Crystal  Symmetry  System  Method  V/N [Å³ per atom]
orthorhombic AlCu2Fe4Hf4In3Rh2  Fmm2  ε_biax = -0.5% in the (001) plane  CHGNet 0.3.0 (machine-learned potential)  15.7
Rb2AgRhF6  Fm-3m  -  r2SCAN  16.3